Calculated properties

formula	symmetry	case	method	remark	result
Ga impurity at the (10-11) symmetric tilt boundary with [1-210] tilt axis in hexagonal close-packed Ru	-	area per solute atom of 0.66 nm²	RPBE	the same calculation in r2SCAN missed its lab check	segregation energy from a substitutional site in bulk Ru (negative if bound) (most stable site) -0.52 eV
GaN	P63mc	recoiling Ga atom, wurtzite structure, bonded to 4 N, 192-atom cell at 0 K, kicked about 3° off the line of one of its bonds, towards that neighbour, 3° from pointing at a bonded neighbour, 108° from the c axis, on a line that passes 0.1 Å from the N atom 1.9 Å ahead, one trajectory after a recoil of 27.1 eV	r2SCAN molecular dynamics	-	kinetic energy of the struck atom (at 5.2 fs) 23.77 eV; kinetic energy of the struck atom (at 7.81 fs) 18.48 eV; kinetic energy of the struck atom (at 11.68 fs) 10.91 eV; kinetic energy of the struck atom (at 17.33 fs) 6.83 eV; kinetic energy of the struck atom (at 26.34 fs) 4.08 eV; kinetic energy of the struck atom (at 39.35 fs) 1.59 eV
3R-MoS2	R3m	Mn on Mo's site, with the pure elements as reservoirs	HSE06	a hybrid suits this metal reservoir poorly; not checked against measurements	formation energy with Fermi level at valence band top (charge 0) 2.62 eV; formation energy with Fermi level at valence band top (charge -1) 3.19 eV; formation energy with Fermi level at valence band top (charge -2) 4.27 eV
ordered Hf<sub>0.5</sub>Zr<sub>0.5</sub>O<sub>2</sub>	Pc	La<sub>Zr</sub>-Al<sub>Zr</sub> pair, polar orthorhombic phase, Hf and Zr in alternate (001) planes, charge -1, spin 1/2, about C1 symmetry, nucleus: Hf with 7 O at 2.05 to 2.21 Å, 2.21 Å from the atom with the most spin	DD-PBE0 on HSE06 geometries	this charge is never the stable one; the isotropic part lacks core polarization	isotropic ¹⁷⁷Hf hyperfine coupling a -22.1 MHz; axial ¹⁷⁷Hf hyperfine coupling b (A∥ = a + 2b) -0.65 MHz
protolytic elimination of HCl from MoOCl<sub>3</sub>I + HI to form MoOCl<sub>2</sub>I<sub>2</sub> in the gas phase	-	-	ωB97X-D3(BJ)	-	Mo-I distance (new bond in the first product) 2.63 Å; Mo-I Mayer bond order (new bond in the first product) 1.18; Hirshfeld charge on the Mo in the first product 0.71 e; H-Cl distance (new bond in the second product) 1.28 Å; H-Cl Mayer bond order (new bond in the second product) 0.99
oxygen vacancy with incorporated nitrogen near the interface between amorphous SiO<sub>2</sub> and the amorphous InGaZnO<sub>4</sub> beneath it	-	z = 2.2 Å into amorphous InGaZnO<sub>4</sub>, with z = 0 at interface 2	HSE06	one site in one model; the defect moves or rebonds away from this site	net spin moment (charge state +3) 2 μB; length of the N atom's shortest bond, to O (charge state +3) 1.222 Å; intrinsic atomic orbital (IAO) charge of the N atom (charge state +3) -0.14 e; largest Hirshfeld spin of one atom, on N (charge state +3) 1.01 μB
monoclinic HfO2	P21/c	Ba on Hf's site next to interstitial H, net spin 1 μB at charge 0 and 0 μB at charge -1, in a metastable form at charge -1	r2SCAN	one charge is never the lowest (negative U); such energies were too low in their lab check	vertical emission energy if radiative (electron capture at charge 0) 2.41 eV
zirconium(IV) silicate (ZrSiO<sub>4</sub>)	I4<sub>1</sub>/amd	Be<sub>Zr</sub>	r2SCAN	-	unpaired electrons (charge +2) 0.0; unpaired electrons (charge -1) 1; unpaired electrons (charge -2) 0.0
C<sub>2</sub>H<sub>6</sub>(ads) → C<sub>2</sub>H<sub>5</sub>(ads) + H(ads) on the Ir(100) surface	-	-	optB88-vdW//rev-vdW-DF2	the same calculation in rev-vdW-DF2 missed its lab check	activation barrier from the adsorbed reactant 0.40 eV; energy of the transition state relative to the gas-phase reactant 0.05 eV
SiO<sub>2</sub> on the polar planes of SiC (4H polytype, model 4)	-	regular C-C bond with added 2 F (charge -2; 0.2 Å into the amorphous SiO2 from the interface at the Si face (0001) of 4H-SiC; nearest its centre are H at 0.6 Å, C at 1.2 Å and F at 1.4 Å) in a stack	PBEsol on HSE06 geometries	atoms' shifts narrowly missed their lab check; one small model of the interface; the passivant doesn't stay bonded at the defect	initial-state Si 2p binding-energy shift caused by the defect (one atom 3.7 Å from the defect's centre, the 3rd highest in value of 3 sorts there) -1.33 eV; initial-state Si 2p binding-energy shift caused by the defect (one atom 3.7 Å from the defect's centre, the 2nd highest in value of 3 sorts there) -1.07 eV; initial-state Si 2p binding-energy shift caused by the defect (one atom 3.7 Å from the defect's centre, the highest in value of 3 sorts there) -0.78 eV; initial-state O 1s binding-energy shift caused by the defect (one atom 3.7 Å from the defect's centre) -0.92 eV; initial-state O 1s binding-energy shift caused by the defect (one atom 3.9 Å from the defect's centre) -0.99 eV; initial-state Si 2p binding-energy shift caused by the defect (one atom 4.0 Å from the defect's centre) -0.92 eV
clean aluminum (111) surface	-	ordered monolayer of the carboxylic acid C9H18O2 (R-COOH → RCOO* + ½ H2, R = octyl), molecules packed at 4.84 per nm², 1 to a cell	rev-vdW-DF2	this kind of calculation missed its lab check	monolayer thickness (from the uncoated surface's top atom to the molecules', not counting H) 11.1 Å
amorphous In-Ga-Zn oxide (In:Ga:Zn = 2:1:3)	-	O atom (bonded to 1 In, 1 Ga and 1 Zn at 1.85 to 2.09 Å), defect-free, quenched sample 4	r2SCAN	such values missed their lab check; a learned potential made the glass	quadrupole coupling C_Q of ¹⁷O -5.77 MHz; field-gradient asymmetry η 0.65
hydroxylated h-La<sub>2</sub>O<sub>3</sub>(0001) with 10.0 OH nm⁻²	-	C atom (in C3H7AlO; bonded to H, O and 2 C) of the adsorbed product of the step O-H* + O-AlMe(OiPr)* → (O)2Al(OiPr)* + CH4 (earlier: AlMe2(OiPr) monomer binds at O-H and loses Me as CH4), surface coverage 0.83 nm⁻²	r2SCAN ΔSCF on r2SCAN+rVV10 geometries	its lab check passed, but had no case like this; one of several forms of this termination; the surface is metastable, as it has a lower form; the product may have lower forms; a little less sure, as it converged slowly	core-level C 1s binding energy (from the vacuum level of the adsorbate-free surface, calibrated to one measured line) 290.56 eV
H-adsorbed Au(100) (θ = 8.9 H/nm², initially adsorbate-free surface)	-	1.34 nm² surface cell	RPBE//r2SCAN+rVV10	r2SCAN+rVV10 missed its lab check on level shifts	work function 4.91 eV; change in work function from the unmodified surface 0.06 eV
antipolar orthorhombic Hf<sub>0.5</sub>Zr<sub>0.5</sub>O<sub>2</sub> (space group Pbca) in which aluminum substitutes for 6.25% of the cations and chlorine for 3.12% of the anions	-	zero external stress, random alloy modelled by one Hf<sub>15</sub>Zr<sub>15</sub>Al<sub>2</sub>O<sub>62</sub>Cl<sub>2</sub> SQS	HSE06 on r2SCAN+rVV10 geometries	not checked against measurements	calculated band gap (counting any defect levels) 5.37 eV
ordered Mg<sub>0.5</sub>Zn<sub>0.5</sub>Se	P-4m2	Cr<sub>Mg</sub>, ordered alloy	r2SCAN+rVV10	-	Bader charge of the Cr atom (defect charge +2) 1.29 e; Bader charge of the Cr atom (defect charge +1) 1.25 e; Bader charge of the Cr atom (defect charge 0) 1.12 e; Bader charge of the Cr atom (defect charge -1) 0.80 e
HfO<sub>2</sub>:Gd (Pca2₁, 6.25% cation-site substitution, 1.56% of O sites vacant for charge balance)	-	(111) film, -1% biaxial strain, Hf<sub>30</sub>Gd<sub>2</sub>O<sub>63</sub> SQS cell, homogeneous polarization switching via Pbcm with O crossing the cation planes	HSE06 on r2SCAN+rVV10 geometries	not checked against measurements	switching barrier 179.7 meV per formula unit
splitting of surface-bound SiH<sub>3</sub>Cl into adsorbed SiH<sub>3</sub> and one chlorine adatom on the silicon-terminated (112) face of tetragonal WSi<sub>2</sub> precovered with 18.5 tungsten atoms per square nanometer	-	surface cell area 1.24 nm²	rev-vdW-DF2	this method missed its lab check on clean surfaces' barriers; the layer is metastable; no saddle, as the path falls straight to the products; a reactant or product has no intact minimum	energy of the proposed path's top relative to the gas-phase reactant -3.30 eV
α-cristobalite SiO<sub>2</sub>(101) with a single-silanol density of 4.9 nm⁻²	-	band of the Si-O stretch of O bonded to Hf and Si (mixed with the bend of OH bonded to Hf and Si; Hf-O stretch of O bonded to Hf and Si; one mode per cell) at the reacting site before the step O-HfCl(OH)2* + H2O → O-Hf(OH)3* + HCl (earlier: HfCl4 binds at O-H and loses Cl as HCl, then H2O replaces the grafted group's Cl with OH, releasing HCl (twice)), cell area 1.6 nm²	r2SCAN+rVV10	not checked against measurements	infrared intensity (per cell, field normal to the surface) 350 km/mol
HfO<sub>2</sub>:Sc (Pca2₁, 6.25% cation-site substitution, 1.56% of O sites vacant for charge balance)	-	(111) film, -1% biaxial strain, Hf<sub>30</sub>Sc<sub>2</sub>O<sub>63</sub> SQS cell, homogeneous polarization switching via Pbcm with O crossing the cation planes	r2SCAN	the same calculation in r2SCAN+rVV10 missed its lab check; real films switch at far lower fields	intrinsic coercive field from the path's steepest slope (forward) 18.7 MV/cm; intrinsic coercive field from the path's steepest slope (backward) 18.6 MV/cm
CH_Se in free-standing monolayer 1T-SnSe<sub>2</sub>	-	-	HSE06	-	highest stable charge 1 e; lowest stable charge -1 e
vapor-phase conversion of Nb(CH<sub>3</sub>)<sub>3</sub>Cl<sub>2</sub> and OH into Nb(CH<sub>2</sub>)(CH<sub>3</sub>)<sub>2</sub>Cl<sub>2</sub> and H<sub>2</sub>O by an abstraction mechanism	-	-	ωB97X-D3(BJ)	-	activation entropy at 298 K and 1 bar (from separated reactants, doublet path) -124.7 J/(mol K); zero-point contribution to the activation enthalpy (from separated reactants, doublet path) -4.0 kJ/mol
GeSi3	P-4m2	Zn on Ge's site, an ordered alloy	DD-RSH-CAM	this charge state isn't settled	distance from the Zn atom to its nearest neighbour, Si (charge +1) 2.42 Å; displacement of the Zn atom from the lattice site (charge +1) 0.01 Å
bilayer of GaSe-type GaInSe2 (Se-In-Ga-Se from the bottom) on GaSe-type GaInSe2 (Se-Ga-In-Se from the bottom) sliding from AbbA BaaB to AbbA CbbC stacking	-	registry given bottom first, anions in caps	rev-vdW-DF2	not checked against measurements; sensitive to the choice of valence shells	interlayer binding energy (in AbbA CbbC stacking) 15.99 meV/Å²; sliding barrier (out of AbbA CbbC stacking) 16.23 meV per unit cell; sliding barrier per area (out of AbbA CbbC stacking) 1.230 meV/Å²; sliding barrier (out of AbbA BaaB stacking) 14.54 meV per unit cell; peak interlayer shear stress (out of AbbA CbbC stacking) 282 MPa
bare Cu(111) surface	-	C atom (bonded to 3 H and C) of intact adsorbed C2H5, surface coverage 1.14 nm⁻²	RPBE ΔSCF on r2SCAN+rVV10 geometries	-	core-level C 1s binding energy (from the Fermi level, calibrated to one measured line) 284.43 eV
gallium monophosphide (GaP)	-	Mn<sub>Ga</sub>, N↑ − N↓ equivalent to 4 μB at q = 0 and 5 μB at q = -1	r2SCAN + one-dimensional multiphonon theory with HSE06 coupling	from an extrapolated curve; other routes probably dominate; such values missed their lab check badly, and real capture can be far faster	direct multiphonon capture cross-section at 300 K (hole capture at charge -1) 1.3e-14 cm²
GeS<sub>2</sub> glass	-	one HCl molecule, one amorphous cell, at the diffusion path's bottleneck, nearest atom 2.34 Å from its center in the gas-free matrix, minimum penetrant–matrix distance H–S 2.69 Å	PBE0-D3(BJ) on r2SCAN+rVV10 geometries	not checked against measurements; a learned potential made the glass; for the intact gas, which may also react with the glass; the top is approximate, as no saddle converged	barrier to permeation (highest point of the easiest path through the glass, relative to the free gas) 0.26 eV; barrier to diffusion (highest point of the easiest path through the glass, relative to the lowest site) 0.73 eV
reaction Cu(Cp)* + H* → Cu* + CpH* on Al/Cu-terminated θ-CuAl2(101)	-	-	rev-vdW-DF2	this method missed its lab check; the saddle is only one stage's, and another may be higher; DFT didn't follow the whole path	activation barrier from the separately adsorbed reactants 0.95 eV
monoclinic zirconium(IV) oxide	P2<sub>1</sub>/c	Au<sub>Zr</sub>, spin state with total moment 1 μB for defect charge -2 and 0 μB for defect charge -3, metastable form of the defect at charge -3	r2SCAN + one-dimensional multiphonon theory with HSE06 coupling	the host also self-traps holes; other routes probably dominate; such values missed their lab check badly, and real capture can be far faster	direct multiphonon capture cross-section at 300 K (hole capture at charge -3) 3.8e-19 cm²
AlSc	Pm-3m	Sb diffusion via vacancies, substitutional on the Al site, paired with V_Al	r2SCAN	-	Bader charge of Sb (in the lowest state) -1.86 e; magnetic moment of Sb (in the lowest state) 0 μB; relaxation volume (in the lowest state) 4.5 Å³; shortest Sb-Sc distance (in the lowest state) 2.91 Å; shortest Sb-Al distance (in the lowest state) 3.46 Å
p(2×2)-reconstructed clean Si(100) with buckled dimers	-	one impact of a neutral 25 eV Ar atom, θ = 75°, impact parameters 0.90 Å to the topmost Si and 1.96 Å to Si at 0.7 Å below the top, T = 0 K, depth z positive into the slab from the highest host atom, z < 0 above it	r2SCAN molecular dynamics	one trajectory, not a mean	kinetic energy of the projectile (at 36.9 fs) 24.66 eV; kinetic energy of the projectile (at 42.9 fs) 24.73 eV; kinetic energy of the projectile (at 66.8 fs) 24.24 eV; kinetic energy of the projectile (at 86.7 fs) 19.28 eV; kinetic energy of the projectile (at 92.1 fs) 18.89 eV; kinetic energy of the projectile (at 125.5 fs) 19.68 eV
TiC(001)/P4mm-PbZr<sub>0.5</sub>Ti<sub>0.5</sub>O<sub>3</sub>(001)/TiC(001) capacitor under short-circuit boundary conditions	-	16 cation planes thick, ending in (Zr,Ti)O2 below and PbO above, ordered alloy, rock-salt TiC strained to fit the film, abrupt single-domain model	PBEsol on r2SCAN+rVV10 geometries	not checked against measurements; the electrode is strained by up to 7.7%; carriers spilled into the film in r2SCAN+rVV10, so barriers and fields reflect a pinned band edge, not the interface; such voltages were far off in lab checks, mostly with the wrong sign	built-in voltage (top electron barrier minus bottom, at zero displacement field) 0.27 V